First-principles data

Crystal & Case & Method & Remark & Ni 2p3/2 BE (vs. EF, one-point calibration to experiment) [eV] \\
\hline
pristine NiSi(010) in the Pnma setting with b as the smallest lattice parameter & surface Ni atom (bonded to 4 Si, and to Zr of the adsorbate; level with the adsorbate-free surface's top heavy atom) beside intact adsorbed ZrCp(NMe2)3, surface coverage 0.44 nm⁻² & RPBE ΔSCF on r2SCAN+rVV10 geometries & its lab check passed, but had no case like this; the thin slab distorts; the surface is metastable, as it has a lower form; partly dissociated, with a bond stretched by over 18%; its calibration, in a metal, may not carry over & 852.95 \\